Relaxed structures from a DFT study of these cases:
- I in place of one Sc atom 2.6 Å below the Sc-terminated ScSi(010) surface; axes c < a < b
- I in place of one Sc atom 4.8 Å below the Sc-terminated ScSi(010) surface; axes c < a < b

They can include metastable forms, forms that only their symmetry keeps from distorting, and reference structures, such as a clean host or a free molecule. Many lattices were held, and may come from another functional. Learned potentials proposed many of the starting structures, and made any amorphous part.

A slab (1 I, 23 Sc and 24 Si atoms), relaxed in rev-vdW-DF2 with the first 16 atoms held:
48
Lattice="7.9506 0 0 -3.9753 7.3165 0 0 0 26.1" pbc="T T F"
Sc 1.988 2.744 5.5
Sc 5.963 2.744 5.5
Sc -1.988 6.402 5.5
Sc 1.988 6.402 5.5
Si 0 0.915 6.062
Si 3.975 0.915 6.062
Si 0 4.573 6.062
Si 3.975 4.573 6.062
Si 0 2.744 7.682
Si 3.975 2.744 7.682
Si 0 6.402 7.682
Si 3.975 6.402 7.682
Sc 1.988 0.915 8.244
Sc 5.963 0.915 8.244
Sc -1.988 4.573 8.244
Sc 1.988 4.573 8.244
Sc -0.002 2.744 10.434
Sc 3.974 2.745 10.434
Sc 0 6.405 10.433
Sc 3.971 6.405 10.433
Si 1.985 0.918 11
Si 5.961 0.916 10.997
Si -1.99 4.571 10.996
Si 1.985 4.575 10.999
Si 1.985 2.744 12.618
Si 5.96 2.744 12.61
Si -1.991 6.404 12.603
Si 1.984 6.405 12.609
Sc -0.002 0.916 13.194
Sc 3.971 0.916 13.194
Sc -0.002 4.573 13.173
Sc 3.971 4.574 13.174
Sc 1.983 2.745 15.404
Sc 5.958 2.714 15.364
Sc -1.993 6.417 15.357
Sc 1.983 6.421 15.363
Si -0.011 4.566 15.922
Si 3.975 4.566 15.923
Si 0.009 0.93 15.967
Si 3.956 0.93 15.967
Si -0.101 6.398 17.48
Si 4.066 6.399 17.483
Si 0.05 2.754 17.567
Si 3.917 2.755 17.566
Sc -1.993 4.533 18.029
Sc 5.958 0.836 18.153
Sc 1.982 4.722 18.15
I 1.973 6.495 20.589

A slab (1 I, 23 Sc and 24 Si atoms), relaxed in rev-vdW-DF2 with the first 16 atoms held:
48
Lattice="7.9506 0 0 -3.9753 7.3165 0 0 0 26.1" pbc="T T F"
Sc 1.988 2.744 5.5
Sc 5.963 2.744 5.5
Sc -1.988 6.402 5.5
Sc 1.988 6.402 5.5
Si 0 0.915 6.062
Si 3.975 0.915 6.062
Si 0 4.573 6.062
Si 3.975 4.573 6.062
Si 0 2.744 7.682
Si 3.975 2.744 7.682
Si 0 6.402 7.682
Si 3.975 6.402 7.682
Sc 1.988 0.915 8.244
Sc 5.963 0.915 8.244
Sc -1.988 4.573 8.244
Sc 1.988 4.573 8.244
Sc -0.041 2.745 10.416
Sc 4.013 2.744 10.416
Sc -0.001 6.403 10.442
Sc 3.974 6.403 10.442
Si 1.986 0.811 10.939
Si 1.986 4.679 10.937
Si 5.962 0.918 11.041
Si -1.989 4.572 11.041
Si 1.987 2.745 12.174
Si 5.962 2.745 12.681
Si -1.988 6.384 12.685
Si 1.986 6.423 12.684
Sc 0.038 0.94 13.243
Sc 3.936 0.94 13.243
Sc 0.038 4.549 13.243
Sc 3.936 4.549 13.243
I 1.989 2.743 14.742
Sc 5.963 2.745 15.467
Sc -1.988 6.397 15.472
Sc 1.988 6.408 15.471
Si -0.041 0.86 16.108
Si 4.017 0.86 16.109
Si -0.04 4.629 16.108
Si 4.016 4.629 16.109
Si -0.033 2.745 17.699
Si 4.008 2.744 17.699
Si 0 6.403 17.771
Si 3.975 6.403 17.771
Sc 1.987 0.972 18.039
Sc 1.988 4.517 18.04
Sc 5.963 0.897 18.184
Sc -1.988 4.592 18.184

A slab (1 I, 23 Sc and 24 Si atoms), relaxed in rev-vdW-DF2 with the first 16 atoms held:
48
Lattice="7.9506 0 0 -3.9753 7.3165 0 0 0 26.1" pbc="T T F"
Sc 1.988 2.744 5.5
Sc 5.963 2.744 5.5
Sc -1.988 6.402 5.5
Sc 1.988 6.402 5.5
Si 0 0.915 6.062
Si 3.975 0.915 6.062
Si 0 4.573 6.062
Si 3.975 4.573 6.062
Si 0 2.744 7.682
Si 3.975 2.744 7.682
Si 0 6.402 7.682
Si 3.975 6.402 7.682
Sc 1.988 0.915 8.244
Sc 5.963 0.915 8.244
Sc -1.988 4.573 8.244
Sc 1.988 4.573 8.244
Sc 3.973 2.742 10.407
Sc 3.973 6.4 10.406
Sc -0.002 2.768 10.452
Sc -0.002 6.375 10.452
Si 1.985 0.914 10.968
Si 5.961 0.914 10.968
Si -2.003 4.571 11.017
Si 1.998 4.57 11.017
Si 2.006 2.705 12.559
Si 5.94 2.705 12.558
Si -2.014 6.439 12.556
Si 2.01 6.438 12.557
Sc -0.002 0.889 13.189
Sc 3.973 0.936 13.187
Sc 3.973 4.57 13.178
I -0.002 4.581 13.973
Sc 1.929 2.767 15.438
Sc 6.014 2.767 15.437
Sc -1.939 6.371 15.438
Sc 1.932 6.371 15.438
Si -0.004 0.901 15.974
Si 3.971 0.92 15.971
Si 3.972 4.569 15.953
Si -0.004 4.557 16.587
Si 3.971 2.731 17.635
Si 3.971 6.4 17.636
Si -0.005 2.651 17.929
Si -0.005 6.479 17.908
Sc 1.984 0.907 18.081
Sc 5.958 0.907 18.081
Sc -2.087 4.566 18.165
Sc 2.079 4.566 18.165

A slab (1 I, 23 Sc and 24 Si atoms), relaxed in rev-vdW-DF2 with the first 16 atoms held:
48
Lattice="7.9506 0 0 -3.9753 7.3165 0 0 0 26.1" pbc="T T F"
Sc 1.988 2.744 5.5
Sc 5.963 2.744 5.5
Sc -1.988 6.402 5.5
Sc 1.988 6.402 5.5
Si 0 0.915 6.062
Si 3.975 0.915 6.062
Si 0 4.573 6.062
Si 3.975 4.573 6.062
Si 0 2.744 7.682
Si 3.975 2.744 7.682
Si 0 6.402 7.682
Si 3.975 6.402 7.682
Sc 1.988 0.915 8.244
Sc 5.963 0.915 8.244
Sc -1.988 4.573 8.244
Sc 1.988 4.573 8.244
Sc 3.974 2.749 10.411
Sc -0.001 2.759 10.446
Sc 3.974 6.393 10.413
Sc -0.001 6.389 10.452
Si 1.987 0.913 10.982
Si 5.961 0.913 10.982
Si -1.986 4.575 11.014
Si 1.984 4.575 11.014
Si 1.967 2.729 12.549
Si 5.981 2.729 12.549
Si -1.973 6.417 12.567
Si 1.971 6.417 12.568
Sc -0.001 0.853 13.183
Sc 3.974 0.965 13.206
Sc 3.974 4.568 13.176
I -0.001 4.627 14.351
Sc 2.024 2.737 15.36
Sc 5.923 2.737 15.36
Sc -1.963 6.421 15.455
Sc 1.959 6.422 15.455
Si -0.002 0.891 15.959
Si 3.973 4.605 16.016
Si 3.973 0.925 16.069
Si -0.003 2.948 17.178
Si 3.973 2.788 17.647
Si 3.973 6.379 17.686
Si -0.002 6.479 17.713
Sc 1.861 1.058 18.184
Sc 6.086 1.057 18.184
Sc -1.894 4.522 18.23
Sc 1.89 4.522 18.23
Si -0.003 2.741 19.503
